DFT results

Li3UN3 (space group Pm-3m)
functional: r²SCAN
bulk modulus: 146 GPa

MgGa4Al7Nb3O24 (space group Cm)
functional: r²SCAN
static dielectric constant: 24

Sr2PtInGaAs3 (space group P3m1), (10-12) surface plane
functional: r²SCAN
surface energy: 0.8 J/m²

Po3Se4 (space group P2/c)
functional: r2SCAN+rVV10
formation energy: 0.0 eV per atom

CaHfO3 (space group R3c)
functional: r²SCAN
computed band gap: 5.3 eV

HfO (space group P-62m)
functional: r²SCAN
formation energy: -2.8 eV per atom

Mg4Pd5Sn4 (space group P-43m)
functional: GGA-PBEsol
bulk modulus: 97 GPa

Ag2CdSnO4 (space group C2/m), (111) surface plane
functional: r²SCAN
surface energy: 0.7 J/m²